Mg1 N4 Sn5 [No. 10] by r2SCAN+rVV10 -> formation energy from the elements 0.06 eV/atom
NiGa3O3 [P321] by r2SCAN -> formation energy from the elements -1.56 eV/atom
Cr1 Rh1 Sn2 [No. 164] by r2SCAN -> formation energy from the elements -0.28 eV/atom
N12 Na1 Sr5 Ti4 V2 [No. 99] by PBEsol -> formation energy from the elements -1.32 eV/atom
Pd1 Te2 [No. 166] by r2SCAN -> formation energy from the elements -0.31 eV/atom [experimental value: Pd1 Te2 (P-3m1): formation enthalpy = -75.75 kJ/mol, or -0.2617 eV/atom (298.15 K, solution calorimetry)]
NiGaSbS4 [P2/m] by r2SCAN+rVV10 -> formation energy from the elements -0.54 eV/atom
SrCu4O3 [C2/m] by r2SCAN -> formation energy from the elements -1.07 eV/atom
Ge5 Sn3 [No. 40] by r2SCAN -> formation energy from the elements 0.04 eV/atom
Gd2 Ir1 O5 [No. 14] by r2SCAN+rVV10 -> formation energy from the elements -2.69 eV/atom
In2 N3 Sc1 [No. 164] by r2SCAN -> formation energy from the elements -0.66 eV/atom
PaMn3Ni2 [Amm2] by r2SCAN -> formation energy from the elements -0.16 eV/atom
Ga4 N5 Sc1 [No. 156] by r2SCAN -> formation energy from the elements -0.93 eV/atom
WCuSi [P4/nmm] by r2SCAN -> formation energy from the elements -0.10 eV/atom
Fe1 Nd1 Te3 [No. 129] by r2SCAN+rVV10 -> formation energy from the elements -0.88 eV/atom
Ge1 Nb2 O7 [No. 14] by r2SCAN+rVV10 -> formation energy from the elements -2.59 eV/atom
F7 La1 Zr1 [No. 4] by PBE0 -> formation energy from the elements -4.15 eV/atom